First-principles data

Q: What does r²SCAN+rVV10 give for LaCuSiTeS3 [P-1, No. 2] (non-spin-polarized)?
A: The theoretical density is 4.40 g/cm^3, the cohesive energy is 4.61 eV atom⁻¹ and the Fermi-level density of states is 0.242 per eV per atom.